Computed values

| compound | symmetry | theory | result |
|---|---|---|---|
| Na2AcAlH8 | P2/m | r²SCAN + spin-orbit coupling | energy separation of the spin-split valence bands 0.00 meV; valence-band linear Rashba/Dresselhaus spin-splitting coefficient 0.00 eV Å; magnitude of the conduction-band spin splitting 0.00 meV; spin-splitting parameter α of the conduction band 0.00 eV Å |
| NiC8H12S4 | P-1 | r²SCAN + spin-orbit coupling | energy separation of the spin-split valence bands 0.00 meV; valence-band linear Rashba/Dresselhaus spin-splitting coefficient 0.00 eV Å; magnitude of the conduction-band spin splitting 0.00 meV; spin-splitting parameter α of the conduction band 0.00 eV Å |
| FrLi3Te2 | C2/m | r²SCAN + spin-orbit coupling | energy separation of the spin-split valence bands 0.00 meV; valence-band linear Rashba/Dresselhaus spin-splitting coefficient 0.00 eV Å; magnitude of the conduction-band spin splitting 0.00 meV; spin-splitting parameter α of the conduction band 0.00 eV Å |
| AgBi(SeO4)2 | I-4 | r²SCAN + spin-orbit coupling | energy separation of the spin-split valence bands 34 meV; magnitude of the conduction-band spin splitting 750 meV |
| TlPbBr3 | R3c | r²SCAN + spin-orbit coupling | energy separation of the spin-split valence bands 36 meV; valence-band linear Rashba/Dresselhaus spin-splitting coefficient 0.58 eV Å; magnitude of the conduction-band spin splitting 260 meV; spin-splitting parameter α of the conduction band 1.7 eV Å |
| Ce(TeO3)2 | P21/c | r²SCAN + spin-orbit coupling | energy separation of the spin-split valence bands 0.00 meV; valence-band linear Rashba/Dresselhaus spin-splitting coefficient 0.00 eV Å; magnitude of the conduction-band spin splitting 0.00 meV; spin-splitting parameter α of the conduction band 0.00 eV Å |
| LuTiO3I | C2/m | r²SCAN + spin-orbit coupling | energy separation of the spin-split valence bands 0.00 meV; valence-band linear Rashba/Dresselhaus spin-splitting coefficient 0.00 eV Å; magnitude of the conduction-band spin splitting 0.00 meV; spin-splitting parameter α of the conduction band 0.00 eV Å |
| Na2InGaF6 | R3 | r²SCAN + spin-orbit coupling | energy separation of the spin-split valence bands 3 meV; magnitude of the conduction-band spin splitting 0.00 meV; spin-splitting parameter α of the conduction band 0.06 eV Å |
| Dion–Jacobson layered perovskite RbLaNb2O7 | P4/mmm | r²SCAN + spin-orbit coupling | energy separation of the spin-split valence bands 0.00 meV; valence-band linear Rashba/Dresselhaus spin-splitting coefficient 0.00 eV Å; magnitude of the conduction-band spin splitting 0.00 meV; spin-splitting parameter α of the conduction band 0.00 eV Å |
| Sr(BF4)(PF6) | P-62m | r²SCAN + spin-orbit coupling | energy separation of the spin-split valence bands 0.00 meV; magnitude of the conduction-band spin splitting 0.00 meV |
| BaNb2Xe5F22 | Fmmm | r²SCAN + spin-orbit coupling | energy separation of the spin-split valence bands 0.00 meV; valence-band linear Rashba/Dresselhaus spin-splitting coefficient 0.00 eV Å; magnitude of the conduction-band spin splitting 0.00 meV; spin-splitting parameter α of the conduction band 0.00 eV Å |
| C11H23N3OS2 | P-1 | r²SCAN + spin-orbit coupling | energy separation of the spin-split valence bands 0.00 meV; valence-band linear Rashba/Dresselhaus spin-splitting coefficient 0.00 eV Å; magnitude of the conduction-band spin splitting 0.00 meV; spin-splitting parameter α of the conduction band 0.00 eV Å |